First-principles data

Q: What does HSE06+D3 give for Au2SiSe3 (Cmc21)?
A: The lowest optical phonon frequency at Γ (imaginary shown as negative) is 32.34 1/cm.

Task: estimate the r²SCAN result for MoTi₂HfN₄ (P3m1).
Answer: length of lattice vector a 2.957 Å, c 10.71 Å, calculated density 8.729 g cm⁻³ and average nearest-neighbor distance 2.141 Å